r2SCAN predicts that Ta5AgIn4 [P4/mmm, no. 123] (at 16 GPa) has a N(E) within ~0.2 eV of E_F of 0.483 states/eV per atom.